DFT results

clean Y2O3(111) surface of the bixbyite phase, reaction Y* + 3 HCl(g) + PMe3(g) → Y vacancy holding 3 H + YCl3(PMe3)(g) at a top Y atom (originally bonded to 5 O), A = 1.94 nm² per surface cell by rev-vdW-DF2//r²SCAN+rVV10 (remark: not checked against measurements) => net reaction energy per atom removed -1.50 eV
the gas-phase reaction WF5 + SiH4 → WHF4 + SiH3F by ωB97M(2)//PBE0-D3(BJ) (remark: not checked against measurements) => one-step activation enthalpy at 298 K relative to the separated reactants 32.7 kJ mol⁻¹
cubic CoSi in P213, jump of one host Co atom into a neighboring Co vacancy, d = 2.7 Å, Δ(x, y, z) = (0.21, -0.29, 0.5) in fractional coordinates by LAK + a wind-force scattering model (remark: the same calculation in r2SCAN missed its lab check; the scattering model may not suit this case; may be far off, as the crystal has few carriers; its sign is often wrong in transition metals) => wind effective valence times resistivity, K, with the current parallel to the atomic jump (negative sign for a wind force along the electron flow) -665 uOhm cm
bare Cu(111) surface, tetrakis(dimethylamido)hafnium adsorbed on a full inhibitor layer of methanethiol (bound by MeSH → CH3S* + ½ H2; 6.1 per nm²), surface cell area 1.48 nm², p = 10 Pa by transition-state theory on r²SCAN+rVV10 (remark: not checked against measurements; with estimated vibrations) => log10 of the equilibrium site occupancy (fraction of sites) by the intact molecule at 250 °C, neglecting reactions -9.7
dissociation of Si2H4 into Si2H3 and H in the gas phase, parent molecule: disilene by B2GP-PLYP-D3(BJ)//ωB97X-D3(BJ) (remark: not checked against measurements) => D_0 3.32 eV
a-GaZnO (Ga:Zn = 1:1), Zn atom (with a share of the trapped electrons; neighbours O at 1.92 and 1.93 Å; nearest metal Zn at 2.44 Å; 4.16 Å from the defect) at interstitial H (charge -1; as a hydroxyl; nearest metals Ga at 2.4 Å, Zn at 2.4 Å, Zn at 2.7 Å, Zn at 3.1 Å and Zn at 3.2 Å) by r²SCAN ΔSCF (remark: not checked against measurements; a learned potential made the glass; metals trap two of the electrons, and in HSE06 such forms are almost never as stable as charge +1; includes a lasting rearrangement of the glass; without the cell's charged background, about 0.2 eV higher per unit of positive charge) => Zn 2p XPS binding energy shift vs. the mean over Zn atoms in the defect-free film 0.41 eV
MIM structure with a monoclinic HfO2(010) dielectric, TiN(001) electrodes and 3.7 × 10¹⁴ cm⁻² of excess O, O atom (bonded to 1 Si at 1.67 Å and 2 Hf at 2.11 to 2.28 Å; bonded to the added Si; 2.0 Å into the monoclinic HfO2(010) from the electrode's outer plane) at Si on Ti's site (0.4 Å outside the electrode's outer plane) in a stack by r²SCAN ΔSCF (remark: atoms' shifts narrowly missed their lab check; one small model of the interface) => O 1s chemical shift relative to the same atom in the absence of the defect 1.09 eV
non-crystalline InGaZnO4, O atom (neighbours Zn at 1.92 Å (which has 4 O), In at 2.00 Å (4 O), In at 2.07 Å (6 O)), defect-free, melt-quenched sample 8, broadened by 1 eV, energy scale aligned to the experimental peak of ZnO by LAK with a full core hole on r²SCAN geometries (remark: not checked against measurements; a learned potential made the glass) => X-ray absorption cross-section σ at O K-edge peak 1 of 4 0.84 Mb, X-ray absorption cross-section σ at the 2nd of 4 O K-edge peaks 0.64 Mb, O K-edge XANES peak cross-section (peak 3 of 4) 0.64 Mb, cross section at the 4th of 4 maxima in the O K-edge XANES 0.45 Mb
gas-phase ligand exchange between RhCl(CO)2 and Si2H6 to form RhH(CO)2 and SiH3SiH2Cl by transition-state theory with Eckart tunneling on ωB97M-V//ωB97X-D3(BJ) (remark: not checked against measurements; one step's saddle wasn't found in DFT; overstated, as the saddle lies below the reactants; the pair may be trapped as a complex) => log10 rate constant (cm3 molecule-1 s-1, 100 °C, high-P limit) -9.5, log10 rate constant (cm3 molecule-1 s-1, 200 °C, high-P limit) -9.6, log10 rate constant (cm3 molecule-1 s-1, 300 °C, high-P limit) -10.2, log10 rate constant (cm3 molecule-1 s-1, 400 °C, high-P limit) -10.8
palladinite (OPd) by RPBE + Boltzmann transport with electron-phonon scattering (remark: the same calculation in r2SCAN missed its lab check; it has a gap, or nearly one, in some functional, so may be no metal) => ρph along the a axis at 295 K 21.1 uOhm cm, phonon-limited electrical resistivity along c at 295 K 46.6 uOhm cm, 295 K lattice-scattering resistivity ρph (harmonic mean over the three principal axes) 25.8 uOhm cm, electron mean free path at 295 K, ρλ/ρph 16.5 nm
AsGa, missing Ga atom adjacent to a substitutional N impurity at the As site, charge -1, spin 1, about Cs symmetry, nucleus: As with 3 Ga at 2.44 to 2.47 Å, 3.61 Å from the atom with the most spin by DFT-HSE06 (remark: the isotropic part lacks core polarization; in a test radical the isotropic part was over 25% off the all-electron value) => smallest-magnitude principal value of the ⁷⁵As hyperfine tensor 224 MHz, principal HFCC A(⁷⁵As), intermediate in magnitude 227 MHz, principal HFCC A(⁷⁵As), greatest in magnitude 362 MHz
a-GaZnO (Ga:Zn = 2:1), Ga atom (neighbours O at 1.81, 1.84, 1.87 and 1.91 Å; nearest metal Zn at 2.77 Å; 4.71 Å from the defect) at an O vacancy (charge +1; the missing O was bonded to 2 Ga and 1 Zn; nearest metals Zn at 1.9 Å, Ga at 2.1 Å, Ga at 2.3 Å, Ga at 3.5 Å and Zn at 3.8 Å) by LAK on r²SCAN geometries (remark: a learned potential made the glass; this form is never the stable one in HSE06) => spin-up minus spin-down s-electron count in the atomic PAW sphere 0.002 electrons, p-projected spin density integrated over the atomic PAW sphere 0.002 electrons, atomic d spin population ρd within the PAW radius 0.001 electrons
NbC in Fm-3m, Ru on Nb's site by RPBE on r²SCAN geometries (remark: not checked against measurements; the ideal crystal is unstable in this method) => dissolution energy of Ru with elemental bulk Ru and Nb as reference states 3.12 eV
α-quartz O2Si in P3221, Pt in an interstitial position, charge +1, spin 1/2, about C2 symmetry, nucleus: Si with 4 O at 1.59 to 1.67 Å, 2.78 Å from the atom with the most spin, mean of 2 alike by PBEsol on HSE06 geometries (remark: the isotropic part lacks core polarization) => A_iso(²⁹Si) 3.11 MHz, ²⁹Si anisotropic hyperfine parameter b (with A∥ = a + 2b) -0.40 MHz
4H-SiC in P63mc, Pt migration by the interstitial mechanism, path: the lowest for long-range travel within one plane, charge 0 by DFT-r2SCAN (remark: not checked against measurements) => diffusion energy barrier 0.95 eV, ΔVm (> 0 if the migration barrier rises under compression) 1.5 Å^3, strain derivative of the migration barrier for biaxial strain in the (001) plane (tensile positive) -11 meV/%, (∂Em/∂ε)_min over orientations, uniaxial stress along [100], tension positive -74 meV/%, max. dE_m/dε over orientations (uniaxial stress ∥ [100], tensile ε > 0) 121 meV/%
pristine AlN(10-10), N atom (bonded to 2 C, and to Al of the surface) of intact adsorbed pyridine, θ = 1.08 nm⁻² by PBEsol ΔSCF on r²SCAN+rVV10 geometries (remark: not checked against measurements; less sure, as electrons probably drifted into a level that the hole pulls down) => core-level N 1s binding-energy shift (relative to N bonded to 2 C in gaseous pyridine) 0.77 eV
antiparallel bilayer of WS2 sliding from AbA BaB to AbA CbC stacking, stacking notation starts at the bottom, capitals mark anions by optB86b-vdW (remark: not checked against measurements) => lattice constant (fixed at the monolayer value) 3.168 angstrom
MoP in P-6m2, free-standing 1.68 nm thick (10-10) film, 12 atomic layers, unlike faces with the top one P-terminated, 300 K, current along [1-210] by PBEsol on rescaled r²SCAN geometries (remark: not checked against measurements) => ballistic-limit G/W (chemical potential shift Δμ = -0.2 eV) 12.3 G₀/nm, ballistic-limit G/W (chemical potential shift Δμ = -0.1 eV) 12.6 G₀/nm, ballistic-limit G/W (chemical potential shift Δμ = +0.1 eV) 12.0 G₀/nm, ballistic-limit G/W (chemical potential shift Δμ = +0.2 eV) 11.8 G₀/nm
bare Ru(0001), reaction Hf(MeCp)2Me(OMe) → C14H19HfO* + H* (by C-H scission; Hf(MeCp)2Me(OMe) = methoxo(methyl)bis(methylcyclopentadienyl)hafnium) at a full inhibitor layer of aniline (bound by aniline → C6H6N* + ½ H2; 1.9 per nm²), less one molecule per cell,, 1.57 nm² cell, gas at 10 Pa by transition-state theory on rev-vdW-DF2//r²SCAN+rVV10 (remark: not checked against measurements; an unconfirmed saddle; assumes that the H is carried off; other bonds change too; with estimated vibrations) => log10 of the net rate per site in s⁻¹ at 150 °C, for this reaction in the absence of competing ones 4.1, log10 of the net rate per site in s⁻¹ at 250 °C, for this reaction in the absence of competing ones 4.1, log10 of the net rate per site in s⁻¹ at 350 °C, for this reaction in the absence of competing ones 4.0
tetragonal Ni2Si2Zr in I4/mmm by DFT-PBEsol (remark: not checked against measurements) => total Fermi surface area, summed over both spins 32.0 Å⁻², average Fermi velocity 5.35 ×10⁵ m/s, electronic density of states at the Fermi energy, N(EF) 0.542 states/(eV atom)
monoclinic (P21/c) Hf0.5Zr0.5O2 with Sc on 6.25% of the cation sites and F on 3.12% of the anion sites, stress-free, one quasi-random Hf15Zr15Sc2O62F2 cell by r²SCAN+rVV10 => ECN(O) 3.5, average first-shell bond length of O 2.133 angstrom, ECN(F) 2.9, average first-shell bond length of F 2.185 angstrom
trigonal Al3Ni2 in P-3m1, C trapped at a vacancy of Al, energetically most favorable Al site by DFT-r2SCAN (remark: not checked against measurements) => log₁₀ cv for 50% C trapping at 100 °C (cv in vacancies per host atom) -23.2, log₁₀ cv for 50% C trapping at 400 °C (cv in vacancies per host atom) -13.3, log₁₀ cv for 50% C trapping at 800 °C (cv in vacancies per host atom) -8.8
adsorbate-free CoSi2(111) cut to expose an intact Si-Co-Si sandwich layer, C atom (in CH3AlCl; bonded to 3 H and Al) of reacted AlMe2Cl (split into CH3AlCl (on Co and Si) and CH3 (on Si)), θ = 0.91 nm⁻² by RPBE ΔSCF on r²SCAN+rVV10 geometries (remark: its lab check passed, but had no case like this; other products may be lower) => binding energy Eb of the carbon 1s level with respect to the Fermi energy after calibration to one experimental line 283.44 eV
vapor-phase CF3OCF=CF2 splitting into neutral CF2OCFCF2 and F fragments, parent molecule: perfluoro(methyl vinyl ether) by r²SCAN-D4//ωB97X-D3(BJ) (remark: not checked against measurements) => D_0 5.30 eV
AlClBr⁻ formation by electron attachment to gas-phase AlCl2Br with loss of a neutral chlorine atom by CCSD(T)//ωB97X-D3(BJ) (remark: not checked against measurements) => thermochemical threshold Eth(0 K) 2.50 eV
2H-MoSe2 in P63/mmc, substitutional Cr impurity at the Mo site by r²SCAN+rVV10 with HSE06 band edges (remark: a lower state may be missing; this method missed its lab check on levels) => no-phonon line energy for hole trapping by the defect in charge state -1 0.94 eV
Cu substituting for Sc at the Σ11 (113)[1-10] symmetric tilt grain boundary in L12 Al3Sc, 0.9 at/nm² of solute by PBEsol + Landauer transport (remark: the same calculation in r2SCAN missed its lab check on pure metals' clean boundaries; may not be converged) => impurity-induced excess boundary resistance (resistance × area) -0.15 fΩ m², areal resistance 1.57 fΩ m², mean electron reflection probability 47.4 %, areal Landauer conductance 0.3024 ×10¹⁵ S/m²
amorphous In-Ga-Zn-O (In:Ga:Zn = 1:1:2), O atom (neighbours Zn at 1.90 Å (which has 2 O), Ga at 1.97 Å (5 O), Zn at 2.07 Å (3 O), Zn at 2.16 Å (5 O); 2.45 Å from the defect) at an O vacancy holding one H (charge 0; as H on metal; the missing O was bonded to 1 Ga and 3 Zn; nearest metals Zn at 1.8 Å, Ga at 1.8 Å, Zn at 2.9 Å, Zn at 3.4 Å and Zn at 3.4 Å) by HSE06 on r²SCAN geometries (remark: not checked against measurements; a learned potential made the glass; this form is never the stable one in HSE06) => contact hyperfine parameter for O-17 -34.9 MHz, principal ¹⁷O HFCC (smallest in magnitude) -26.1 MHz, intermediate-magnitude principal component of the oxygen-17 hyperfine interaction -26.4 MHz, principal ¹⁷O hyperfine coupling constant of largest magnitude -52.1 MHz
the gas-phase ion-pair formation e⁻ + GeCl(NH2)3 → GeCl(NH2)2⁺ + NH2⁻ + e⁻ by ωB97M-V//ωB97X-D3(BJ) (remark: not checked against measurements) => thermochemical threshold Eth(0 K) 9.84 eV
bare Mo(110), F atom (bonded to W, and to Mo of the surface; one of 3 alike) of intact adsorbed WF6, coverage 0.89 per nm² by r²SCAN ΔSCF on r²SCAN+rVV10 geometries (remark: not checked against measurements; partly dissociated, with a bond stretched by over 18%; at best metastable, as a reacted form is lower) => ΔBE(F 1s) vs. F bonded to W in WF6(g) (adsorbate-free surface work function Φ added) -4.03 eV, F 1s initial-state shift vs. W-bound F in WF6(g), adsorbate-free surface work function added -1.14 eV, final-state effect on the F 1s core-electron binding energy shift from F bonded to W in gaseous WF6, with energy scales aligned by adding the adsorbate-free surface's work function -2.89 eV
Hf on Se's site in free-standing monolayer 2H-WSe2 by rev-vdW-DF2 (remark: such values missed their lab check) => (+/0) CTL above the VBM -0.04 eV, (+/0) CTL below the CBM 1.64 eV, (+1/0) charge transition level relative to the vacuum level -5.36 eV
amorphous In-Ga-Zn-O (In:Ga:Zn = 5:1:3), Zn atom (with a share of the trapped electrons; neighbours O at 1.98, 2.02 and 2.09 Å; nearest metal In at 2.64 Å; 2.36 Å from the defect) at interstitial H (charge -1; as a hydroxyl; nearest metals Zn at 2.4 Å, Zn at 2.5 Å, In at 2.5 Å, In at 2.9 Å and In at 3.3 Å) by LAK on r²SCAN geometries (remark: such values missed their lab check; a learned potential made the glass; it may ionize in a larger cell; metals trap two of the electrons, and in HSE06 such forms are almost never as stable as charge +1; includes a lasting rearrangement of the glass) => ⁶⁷Zn C_Q -18.8 MHz, electric field gradient asymmetry parameter 0.20